Calculated properties

Task: estimate the HSE06@PBE result for GaAl$_5$N$_6$ in P3m1, trigonal.
Answer: calculated band gap 4.17 eV

Task: estimate the PET-OMat-S (machine-learned potential) result for HfZrSe4 in Pc (-1% biaxial strain in the (010) plane).
Answer: volume 23.1 Å³ per atom

Task: estimate the PBEsol result for ordered AlP$_{0.5}$As$_{0.5}$ in R3m, rhombohedral.
Answer: volume 21.7 Å³ per atom

Task: estimate the rev-vdW-DF2 result for tungsten(IV) sulfide in Pa$\bar{3}$, cubic.
Answer: energy of formation -0.31 eV per atom
In experiments on WS2 (hexagonal, P63/mmc), the formation enthalpy is -259.4 kJ/mol (298 K).

Task: estimate the PET-MAD-S 1.6 (machine-learned potential) result for ordered In$_{0.75}$Ga$_{0.25}$P in Pmmm, orthorhombic.
Answer: volume 20.3 Å³ per atom

Task: estimate the r2SCAN result for In$_4$AlAsSb$_4$ in P4mm, tetragonal (remark: doubtful: it includes the strain energy of another functional's geometry).
Answer: energy of formation 0.08 eV per atom

Q: What does PBE give for AlBNP in P3m1 (on the lattice of GaBNP)?
A: The mean distance to the nearest neighbour is 1.793 Å and the mean distance from the Al site to its 3 nearest neighbours is 1.937 Å.

Q: What does PBEsol give for ordered Sn$_{0.5}$Ge$_{0.5}$O$_2$ in Cmmm, orthorhombic (remark: without LO-TO splitting)?
A: The top optical phonon is 731 cm⁻¹.

Task: estimate the SevenNet-l3i5+D3(BJ) (machine-learned potential) result for ordered SnS$_{1.75}$Se$_{0.25}$ in Pm, monoclinic.
Answer: lowest optical phonon at the zone centre (negative if imaginary) 23.23 cm⁻¹

Task: estimate the PBEsol result for ordered RuGe$_{0.25}$Si$_{0.75}$ in P2$_1$, monoclinic (at 10 GPa).
Answer: calculated smallest direct gap 0.245 eV

Task: estimate the revPBE result for Fe$_4$PbSi$_3$ in R3, rhombohedral (using the Fe$_4$GeSi$_3$ cell parameters).
Answer: density of states within about 0.2 eV of the Fermi level 0.879 states/eV per atom

Task: estimate the PBEsol result for palladium ditelluride in P$\bar{3}$m1, trigonal (+3.6% isotropic strain within the (0001) plane).
Answer: calculated band gap 0.00 eV
Measurements on unstrained PdTe2 (C6, P-3m1) find a band gap of 0 eV (a metal, no gap).

Task: estimate the rev-vdW-DF2 result for 1T-platinum ditelluride (under uniaxial strain of +1% in the [0001] direction) (remark: without LO-TO splitting).
Answer: top optical phonon 164 cm⁻¹

Q: What does PBE give for D022 titanium trialuminide?
A: The density of states within about 0.2 eV of the Fermi level is 0.418 states/eV per atom and the mean Fermi velocity is 4.730 10⁵ m/s.

Task: estimate the LDA result for VFe in Pm-3m.
Answer: density of states within about 0.2 eV of the Fermi level 1.479 states/eV per atom, mean Fermi velocity 2.599 10⁵ m/s, spin polarisation near the Fermi level 57.02 % and largest spin moment on one atom 0.744 μB
When it is measured, the ordered moment is 0.9 μB (for Fe, ordered alloy, sublattice average, slight atomic disorder, neutron diffraction).

Task: estimate the PBE result for ordered Ge$_{0.2}$Si$_{0.8}$C in P3m1, trigonal.
Answer: mean electron mass 0.37 electron masses